With HSE06 on r2SCAN geometries, we obtain for an O atom (bonded to 1 In, 1 Ga and 1 Zn; 3.17 Å from the defect) at an O vacancy holding two H (charge +2; as one H on metal and a hydroxyl; the missing O was bonded to 2 In and 1 Ga; nearest metals Ga at 1.7 Å, In at 2.0 Å, In at 2.4 Å, Ga at 3.3 Å and Zn at 3.8 Å) in low-density amorphous InGaZnO4 (4.75 g/cm³) (remark: such values missed their lab check; a learned potential made the glass) a ¹⁷O quadrupole coupling C_Q (eQV_zz/h) of 5.17 MHz.